TiMn2C (space group P4/nmm) by r2SCAN meta-GGA -> imaginary part of the interband dielectric function at 3 eV 15, imaginary part of the interband dielectric function at 5 eV 10